{"compound": "SrGeTe2", "space_group": "R-3m", "method": "PET-MAD-S 1.6 (machine-learned potential)", "bulk modulus K [GPa]": 43}